Simulation summary

4H-carborundum in P63mc, no. 186, defect pair of C on the Si site and Si-site Mg, 4H polytype, charge +1, Cs symmetry, local vibrational mode: the 4th highest of 4, mostly of atoms other than the defect's C, in a phonon gap by r2SCAN (remark: its lab check passed, but had no case like this; the ground state's spin is unsure) → harmonic vibrational frequency shift on substituting ¹³C for the defect's ¹²C -0.7 cm^-1
Ge dangling bond backed by two O and one Ge near the GeO2/Ge(001) interface (model 2), 1.1 Å into the amorphous GeO2 from interface 1, total charge 0, reaction: Ge-H → H in one of that atom's back bonds by RPBE + transition-state theory with a kT/h prefactor (remark: one path at one site in one model; the bonds that change differ from those named; not checked against measurements) → log10 of the ZPE-corrected forward rate constant in s⁻¹ at 125 °C -3.7, log10 of the ZPE-corrected forward rate constant in s⁻¹ at 400 °C 3.3, log10(k_rev/s⁻¹) with zero-point energy correction at 125 °C 4.2, log10(k_rev/s⁻¹) with zero-point energy correction at 400 °C 8.0
halite-type AlN with neodymium replacing 4.17% of the host cations, stress-free, one quasi-random Al46Nd2N48 cell by r2SCAN (remark: the same calculation in r2SCAN+rVV10 missed its lab check) → ΔE relative to wurtzite 442.5 meV per formula unit
rhodium monosilicide in Pnma, no. 62, Ca diffusion via vacancies, on Si's site, paired with a vacancy of Si, axes b < a < c by RPBE on r2SCAN geometries (remark: not checked against measurements; the host rearranges differently round the pair and the lone vacancy) → Eb(solute–vacancy), with Eb > 0 for attraction 1.18 eV
elementary step H2O* → OH* + H* over Ru(10-15) in the presence of 1.8 adsorbed PhEt molecules per nm², 1.69 nm² cell, PhEt: ethylbenzene by r2SCAN+rVV10//rev-vdW-DF2 (remark: the same calculation in rev-vdW-DF2 missed its lab check on clean surfaces' barriers; any barrier to entering the layer is left out) → transition-state energy relative to the gas-phase reactant -0.03 eV
the second transition state in the aqueous cleavage of the Si-N bond of SiF3-NHSiF3 (a cluster model of silicon nitride) by water (helped by H3PO4), 3 further explicit waters, etchant at 1 mol/L, associative path; at this point: Si-O forms and H transfer by ωB97M-V/SMD//B3LYP-D4 → Wiberg bond index (WBI) for the Si-N bond to the departing group 0.69, IAO-derived charge of the silicon center 1.98 e, IAO partial charge of the leaving nitrogen atom -1.21 e, Wiberg index of the developing Si···O bond 0.09
titanium disilicide in Cmcm, no. 63, Ti-site Cd by RPBE on r2SCAN geometries (remark: not checked against measurements) → solution energy of Cd relative to bulk Cd and bulk Ti 5.00 eV
WC in P-6m2, WC-type structure, in tension along [2-1-13], other stresses relaxed by PBEsol (remark: the same calculation in r2SCAN missed its lab check; in r2SCAN an instability sets in before the peak) → ideal tensile strength (first maximum of the true stress) 61.6 GPa
SiO2 on Si0.75Ge0.25(001) biaxially strained to the Si lattice constant, Si atom (bonded to 3 Si at 2.33 to 2.35 Å; 2.4 Å from the defect's centre; 4.9 Å into the Si0.75Ge0.25 from the interface) at a Ge vacancy (charge -1; spin moment 1 μB; 6.3 Å into the Si0.75Ge0.25 from the interface) in a stack by HSE06 (remark: one small model of the interface; the alloy is an ordered stand-in) → q_IAO(Si) in the ground state -0.04 e
a-In–Ga–Zn–O with cation ratio In:Ga:Zn = 1:3:6, Zn atom (bonded to 4 O; 3.75 Å from the defect) at an O vacancy (charge 0; the missing O was bonded to 2 Ga and 2 Zn; nearest metals Ga at 1.5 Å, Zn at 1.6 Å, Zn at 2.3 Å, Ga at 2.7 Å and Ga at 3.5 Å) by r2SCAN (remark: such values missed their lab check; a learned potential made the glass; the sign means little, as η is near 1) → QCC C_Q for Zn-67 20.3 MHz, asymmetry ηQ of the quadrupole coupling tensor 0.94
•N≡Al2Ga dangling bond with an added F, near the interface of SiO2 on polar-face Al0.25Ga0.75N, 1.0 Å into the Al0.25Ga0.75N from interface 2, the N face, (000-1), of Al0.25Ga0.75N against SiO2 by TASK (remark: one site in one model; shallow levels aren't counted; a lower structure may be missing; the passivant doesn't stay bonded at the defect; the defect moves or rebonds away from this site) → equilibrium trap charge state with the Fermi level at Ev of Al0.25Ga0.75N 0.00 e, thermodynamically stable charge state at EF = E_CBM in Al0.25Ga0.75N -2 e
clean rutile-type GeO2(110), etch step F2(g) → F (on 1 Ge) + F (on 1 O) (F2 breaking its F-F bond), 1.07 nm² cell by RPBE//r2SCAN+rVV10 (remark: not checked against measurements; sensitive to the slab's thickness) → E_ads of the reactant (negative if bound) 0.16 eV, reaction energy from separated reactants to product -1.61 eV
SiO2 on Si3N4, Si atom (bonded to 2 O at 1.60 to 1.62 Å and 2 N at 1.67 to 1.80 Å; bonded to the added O; 0.8 Å into the amorphous Si3N4 from the interface) at a Si dangling bond (backed by two N and one O) with added O (charge -1; 0.1 Å into the amorphous Si3N4 from the interface) in a stack by HSE06 ΔSCF (remark: atoms' shifts narrowly missed their lab check; one small model of the interface; a lower structure may be missing; the frozen core made Si's shifts 12% too large in test molecules) → Si 2p BE shift vs. the same atom without the defect 0.17 eV
oxygen-deficient, strontium-doped HfO2 in the polar Pca21 structure (compensating vacancies on 3.12% of O sites, dopants on 6.25% of cation sites and filling adjacent cation layers one by one along the c axis), stress-free, Hf30Sr2O62 cell, uniform polarization reversal with the polar and spacer layers swapping roles by LDA (remark: the same calculation in r2SCAN+rVV10 missed its lab check; real films switch at far lower fields) → ideal coercive field from the steepest point of the switching energy profile, forward 10.4 MV/cm, intrinsic coercive field from the maximum slope of the switching path, backward 10.6 MV/cm
osmium monosilicide in Pm-3m, no. 221, freestanding 3.95 nm thick membrane with (110) surface orientation, made, 19 atomic layers, 300 K, current along [1-10] by PBEsol on rescaled r2SCAN geometries (remark: not checked against measurements) → ballistic electrical conductance per unit width with a rigid -0.2 eV shift of the Fermi level 22.6 G₀/nm, ballistic electrical conductance per unit width with a rigid -0.1 eV shift of the Fermi level 21.3 G₀/nm, ballistic electrical conductance per unit width with a rigid +0.1 eV shift of the Fermi level 18.6 G₀/nm, ballistic electrical conductance per unit width with a rigid +0.2 eV shift of the Fermi level 19.3 G₀/nm
trimethylindium molecule adsorbed on the bare (110) surface of GaP, coverage 0.80 per nm², reacted: split into InC2H6 (on P) and CH3 (on Ga), 1 In-C bond opened by ωB97M-V//r2SCAN+rVV10 (remark: the same calculation in r2SCAN+rVV10 missed its lab check; other products may be lower) → ΔE_ads, reactive, from the gas phase (exothermic < 0) -1.90 eV